Q: What does ωB97M-V/SMD//B3LYP-D4 give for INT2 for Ga–As cleavage by HF in the GaAs cluster model Ga(OH)2(H2O)-AsH2 in aqueous solution (no further explicit waters, etchant at 1 mol/L, a path on which the metal first binds the new group; at this point: with the bond whole and a new group other than water on the metal)?
A: The Wiberg bond index (WBI) for the Ga-As bond to the departing group is 0.69, the IAO partial charge of the central Ga is 1.25 e, the leaving As atom charge (IAO) is 0.39 e and the Wiberg bond index of the newly formed Ga–F bond is 0.55.

Q: What does ωB97M-V/SMD//B3LYP-D4 give for TS-1 of the aqueous oxidation of the Ga–As bond of Ga(OH)2(H2O)–AsH2 (cluster representing GaAs) by HO2⁻ (3 further explicit waters, etchant at 1 mol/L, multistep oxidation; at this point: As-O forms and O-O breaks) (remark: probably too high, as this functional overestimates saddles with a long O-O bond)?
A: The Wiberg bond index (WBI) for the Ga-As bond to the departing group is 0.83, the IAO partial charge of the central Ga is 1.09 e and the leaving As atom charge (IAO) is -0.04 e.